Computed values

formula	functional	remark	dissociation energy at 0 K [eV]
gas-phase dissociation Ir(SiH3)(CO)⁺ (rearranged) → Ir(SiH3)⁺ (rearranged) + CO	ωB97M-V//ωB97X-D3(BJ)	not checked against measurements; unsure, as CCSD(T) disagrees	1.90